Within DFT (PBEsol), the (10-10) surface of Pd6Ge2Sb (P-62m) (6.2 Å film) is found to have an E$_{surf}$ of 1.5 J m⁻².
The (10$\bar{1}$0) surface plane of Au1 Hf3 Sb2 Zr3 (P$\bar{6}$2m) (d$_{slab}$ = 6.7 Å) was studied in DFT (PBEsol), where its E$_{surf}$ equals 1.9 J m⁻².
Within DFT (r2SCAN), Al1 Hf1 Rh1 (Pnma) is found to have a lattice parameter a of 6.317 Å, a unit cell dimension b of 4.285 Å and a cell parameter along the c axis of 7.465 Å.
Neutral interstitial N (N$_{\mathrm{i}}$) in Mn1 Ni14 Ta1 (P4/mmm) (cell size N$_{atoms}$ = 32) was studied in DFT (PBEsol) (remark: doubtful), where its maximum site-projected spin moment equals 2.947 μ_B.